Computed values

Calculations on hexagonal Nb6FeBi2 in P-62m, No. 189 (-3% equibiaxial strain in (11-20)) with r²SCAN yield a unit-cell edge length a of 7.431 angstrom, a c-axis length of 3.370 angstrom, a D_calc of 10.29 g/cm3, an average nearest-neighbor distance of 2.681 angstrom, a largest Nb–ligand distance in the first coordination shell of 3.682 angstrom and a lattice strain Δd/d_0 of the (11-20) planes of 3.864 %. With PBEsol, we obtain for hexagonal SrNiO3 (+2.4% equibiaxial strain in (11-20)) a calculated smallest valence-to-conduction band gap at the same k-point of 1.248 eV. With r2SCAN+D3(BJ), we obtain for monoclinic GeH3F in P21/c, No. 14 (remark: doubtful) a hole conductivity effective mass (directional harmonic mean) of 2.334 m_e. Calculations on tetragonal La3Au2 in I4/mmm, No. 139 with r²SCAN yield an enthalpy of formation of -0.69 eV per atom. Calculations on orthorhombic Sc4BiSe3 in Pmmm, No. 47 (under uniaxial strain of +1.2% in the [010] direction) with r²SCAN yield a unit-cell edge length a of 3.942 angstrom, a b-axis lattice constant of 5.700 angstrom, a c-axis length of 7.942 angstrom, a D_calc of 5.822 g/cm3, an average nearest-neighbor distance of 2.753 angstrom and a shortest center-to-vertex distance in the Bi coordination polyhedron of 2.850 angstrom. With PBEsol, we obtain for orthorhombic Mg3HfTi2Ag6 in Cmmm, No. 65 a mean density of states in a window of roughly ±0.4 eV centred on E_F of 0.716 states/eV per atom, a spin polarization around the Fermi energy of 4.93 % and a highest spin moment of any atom of 0.768 μ_B. With r²SCAN, we obtain for PtZn2Ge in P63/mmc (-3% biaxial strain in the (0001) plane) a mean density of states in a window of roughly ±0.2 eV centred on E_F of 0.210 states/eV per atom, a strain-induced change in total energy of 31.74 meV/atom and a mean in-plane normal stress in the tension-positive convention of -11.45 GPa. With PET-MAD-S 1.6 (machine-learned potential), we obtain for CsNa2VO4 in I-42m a stiffness matrix element C44 of 12.77 GPa, a Poisson's ratio (Voigt–Reuss–Hill average) of 0.323, a longitudinal wave velocity of the polycrystalline aggregate of 4.388 km/s, a polycrystalline transverse sound velocity of 2.245 km/s and a Θ_D (elastic) of 293.3 K. Calculations on orthorhombic DyPdAl2 in Cmcm, No. 63 with PBEsol yield a magnetization M of 1.23 μB per atom. With HSE06, we obtain for BeZn3Te3S in R3m a calculated smallest valence-to-conduction band gap at the same k-point of 2.298 eV and a hole conductivity effective mass (directional harmonic mean) of 0.343 m_e. Calculations on orthorhombic MnFeGe in Pmmn, No. 59 (+1.6% equibiaxial strain in (001)) with LDA yield a strain-induced change in total energy of 5.893 meV/atom and a mean in-plane normal stress in the tension-positive convention of 4.758 GPa. Calculations on rhombohedral Mg4Pt2PdAg in R-3m, No. 166 with HSE06 yield a volume of 16.2 Å^3/atom. With rev-vdW-DF2, we obtain for monoclinic CaAu2GeS2Se2 in C2, No. 5 (+1.2% equibiaxial strain in (100)) a volume of 24.8 Å^3/atom. Calculations on tetragonal Ta2MoGa2 in P4/mbm, No. 127 with WC yield a mean density of states in a window of roughly ±0.2 eV centred on E_F of 0.296 states/eV per atom. With HSE06, we obtain for cubic NaCaTlSn in F-43m, No. 216 a calculated energy gap of 0.36 eV. With TPSS, we obtain for hexagonal RuS2 in P63/mmc, No. 194 (remark: doubtful: it includes the strain energy of another functional's geometry) an E − E_pyrite of 398.6 meV/atom. Calculations on tetragonal V2FeGaN in P4/mmm, No. 123 with LDA yield a magnetization M of 0.31 μB per atom. With LDA, we obtain for trigonal Li7Ag2 in P-31m, No. 162 (remark: without LO-TO splitting) a maximum zone-center phonon frequency (no LO-TO splitting) of 422 cm^-1. Calculations on tetragonal WCoPt2 in P4/mmm, No. 123 with v2-sregTM (remark: not the ground state) yield a mean density of states in a window of roughly ±0.2 eV centred on E_F of 1.132 states/eV per atom, an average Fermi velocity of 2.691 10⁵ m/s, a spin polarization around the Fermi energy of 26.21 % and a highest spin moment of any atom of 1.269 μ_B. With SevenNet-0 (machine-learned potential), we obtain for tetragonal CoPt4Ni3 in I4/mmm, No. 139 (under 1.5 GPa pressure) a volume of 13.3 Å^3/atom. Calculations on cubic Kr in Fm-3m, No. 225 with PBEsol+D3(BJ) yield a Poisson's ratio (Voigt–Reuss–Hill average) of 0.259. With r2SCANh, we obtain for phenanthrene (C14H10) (under 4 GPa pressure) a calculated energy gap of 3.19 eV. Calculations on tetragonal Mo2Ru3 in I4/mmm, No. 139 with MACE-MPA-0 (machine-learned potential) yield a volume of 15.1 Å^3/atom. With MACE-MPA-0 (machine-learned potential), we obtain for monoclinic MgHgPbSnTe4 in P2/m, No. 10 an enthalpy of formation of -0.38 eV per atom. With HSE12s, we obtain for monoclinic HfZrS2Se2 in Cm, No. 8 a calculated energy gap of 1.36 eV. With r²SCAN, we obtain for hexagonal V3N in P6322, No. 182 a volume of 11.4 Å^3/atom. With PBEsol+D3, we obtain for tetragonal K5AgO2Se in P4/mmm, No. 123 (under uniaxial strain of -2% in the [001] direction) a calculated energy gap of 1.63 eV. Calculations on hexagonal Zr2S in P63/mmc, No. 194 (under 7.5 GPa pressure) with r²SCAN yield a volume of 19.4 Å^3/atom. Calculations on orthorhombic BaSr3O3 in Imm2, No. 44 (+1% equibiaxial strain in (001)) with PBE0 yield a calculated smallest valence-to-conduction band gap at the same k-point of 1.185 eV. Calculations on Ca2SbH in P4/nmm with PBEsol yield a hole conductivity effective mass (directional harmonic mean) of 0.408 m_e, a G_H of 33.36 GPa, a VRH-averaged elastic modulus E of 80.32 GPa, a stiffness matrix element C11 of 84.84 GPa and a stiffness matrix element C12 of 27.20 GPa. With HSE06, we obtain for cubic Cs2SiH6 in Fm-3m, No. 225 (under uniaxial strain of -2% in the [001] direction) a volume of 17.1 Å^3/atom. With PBEsol, we obtain for cubic PtCuGaAl in F-43m, No. 216 an enthalpy of formation of -0.48 eV per atom.